Computed values

the aqueous cleavage of the B-O bond of B(OH)2-OSi(OH)3 (a cluster model of borosilicate glass) by acid hydrolysis with H3O⁺, no further explicit waters, etchant at 1 mol/L, associative path | ωB97M-V/SMD//B3LYP-D4 (remark: this method missed its lab check; in ωB97M-V/SMD it lies below a neighboring minimum, so is no barrier from that side; with so few waters the separated reactants lie too high, so the etchant seems too reactive) | Gibbs free energy of TS2 (B–O bond cleavage) relative to the separated reactants at 25 °C 51.7 kJ/mol
B–O bond cleavage in B(OH)₂-OB(OH)₂ (a cluster model of B₂O₃) by HF in aqueous solution, 3 additional explicit water molecules, 1 M etchant, associative mechanism | LC-ωPBE-D3(BJ)/SMD//B3LYP-D4 (remark: this method missed its lab check; in ωB97M-V/SMD it lies below a neighboring minimum, so is no barrier from that side) | Gibbs free energy change from the isolated reactants to the second transition state (hydrogen transfer) at 25 °C 25.8 kJ/mol
Si–N bond cleavage by HF at Si(NH₂)₂-NH in the Si(NH₂)₂NH(SiH₂NH)₃ ring (silicon nitride cluster model) in aqueous solution, 3 additional explicit water molecules, 1 M etchant, associative mechanism | r2SCAN-D4/SMD//B3LYP-D4 (remark: this method missed its lab check; in ωB97M-V/SMD it lies below a neighboring minimum, so is no barrier from that side) | relative Gibbs energy of TS2 (2 H transfers, 25 °C, separated reactants = 0) -6.6 kJ/mol | ΔG(TS4) vs. separated reactants (Si–N cleavage, 25 °C) 1.8 kJ/mol
aqueous cleavage of the Si-O bond of Si(OSi(OH)3)(OH)2-OSi(OH)3 (a cluster model of SiO2) by HF2⁻, 3 additional explicit water molecules, 1 M etchant, associative mechanism | PBE0-D3(BJ)/SMD//B3LYP-D4 (remark: this method missed its lab check; in ωB97M-V/SMD it lies below a neighboring minimum, so is no barrier from that side) | Gibbs free energy change from the isolated reactants to the second transition state (hydrogen transfer) at 25 °C 21.4 kJ/mol
aqueous reaction of HF plus H₃O⁺ with SiF₃-OB(OH)₂ (a cluster representing borosilicate glass) that breaks the Si-O bond, explicit solvation by 3 extra waters, 1 molar etchant in preassociated form, associative channel | ωB97M-V/SMD//B3LYP-D4 (remark: this method missed its lab check; a structure keeps a stray imaginary mode) | ΔG_TS2 (Si-O bond forming + H transfer, T = 25 °C, relative to the free reactants) 29.9 kJ/mol
Si–O bond-breaking reaction of the SiO₂ model cluster Si(OSiH₃)₂(OH)-OSiH₃ with HF and H₃PO₄ in water, explicit solvation by 3 extra waters, 1 molar etchant in preassociated form, associative channel | r2SCAN-D4/SMD//B3LYP-D4 (remark: this method missed its lab check; in ωB97M-V/SMD it lies below a neighboring minimum, so is no barrier from that side) | Gibbs free energy change from the isolated reactants to the second transition state (hydrogen transfer) at 25 °C 31.4 kJ/mol
Si–O bond scission in Si(CH₃)(OH)₂–OH (low-k SiCOH cluster model) by HF together with H₃O⁺ in water, explicit solvation by 3 extra waters, 1 molar etchant in preassociated form, associative channel | r2SCAN-D4/SMD//B3LYP-D4 (remark: this method missed its lab check; in ωB97M-V/SMD it lies below a neighboring minimum, so is no barrier from that side) | Gibbs free energy of TS2 (Si–O bond cleavage) relative to the separated reactants at 25 °C 24.6 kJ/mol
Ga–As bond cleavage in Ga(OH)₂(H₂O)-AsH₂ (a cluster model of GaAs) by OH⁻ in aqueous solution, 1 further explicit water, etchant at 1 mol/L, hydrolysis | r2SCAN-D4/SMD//B3LYP-D4 (remark: this method missed its lab check; in ωB97M-V/SMD it lies below a neighboring minimum, so is no barrier from that side; includes the metal's uptake of water; the metal may hold too few waters; with so few waters the separated reactants lie too high, so the etchant seems too reactive) | Gibbs free energy change from the isolated reactants to the second transition state (hydrogen transfer) at 25 °C -10.9 kJ/mol
aqueous cleavage of the Si-O bond of Si(OSi(OH)3)(OH)2-OSi(OH)3 (a cluster model of SiO2) by HF with H3O⁺, explicit solvation by 3 extra waters, 1 molar etchant in preassociated form, associative channel | PBE0-D3(BJ)/SMD//B3LYP-D4 (remark: this method missed its lab check; in ωB97M-V/SMD it lies below a neighboring minimum, so is no barrier from that side) | Gibbs free energy change from the isolated reactants to the second transition state (hydrogen transfer) at 25 °C 38.6 kJ/mol | relative Gibbs energy of the third transition state (hydrogen transfer, 25 °C, separated reactants = 0) 37.4 kJ/mol
the aqueous cleavage of the Si-C bond of SiF3-CH3 (a cluster model of a low-k organosilicate) by HF2⁻, 2 further explicit waters, etchant at 1 mol/L, associative path | LC-ωPBE-D3(BJ)/SMD//B3LYP-D4 (remark: this method missed its lab check; in ωB97M-V/SMD it lies below a neighboring minimum, so is no barrier from that side) | ΔG_TS2 (Si-F bond forming + H transfer, T = 25 °C, relative to the free reactants) 46.0 kJ/mol
F⁻-induced Si–H bond scission in the SiGe model cluster Si(GeH₃)(SiH₃)(OH)–H in water, 3 additional explicit water molecules, 1 M etchant, associative mechanism | ωB97M-V/C-PCM//B3LYP-D4 (remark: this method missed its lab check; no saddle was found, so a constrained structure stands in for it) | Gibbs free energy of TS2 (Si–H bond cleavage) relative to the separated reactants at 25 °C 73.5 kJ/mol
reaction of the SiGe model cluster SiH₂(GeH₃)-GeH₃ with OH⁻ and N(CH₃)₄⁺ in water that breaks the Si–Ge bond, explicit solvation by 3 extra waters, 1 molar etchant in preassociated form, associative channel | PBE0-D3(BJ)/SMD//B3LYP-D4 (remark: this method missed its lab check; no saddle was found, so a constrained structure stands in for it) | Gibbs free energy of TS2 (Si–Ge bond cleavage) relative to the separated reactants at 25 °C 36.5 kJ/mol